We ran PBEsol on Ag3InAl2Se6 in I-42d and found that its volume is 25.1 Å³/atom.

We ran r²SCAN+D3(BJ)-ATM on TiNb3S4Se4 in P3m1 and found that its volume is 21.2 Å³/atom.

We ran PBEsol on ScZrNi4Al2 in P-6m2, No. 187 and found that its volume is 14.2 Å³/atom.

When anti-CdI2-type dititanium oxide is calculated with WC, the volume is 12.0 Å³/atom.